Simulation summary

| crystal | theory | work of separation [J/m²] | shortest distance across [Å] | contact potential [eV] |
|---|---|---|---|---|
| I4/m Nb4N5(001) on Fm-3m TiN(100) | r²SCAN+rVV10 | 3.31 | 2.11 | 0.176 |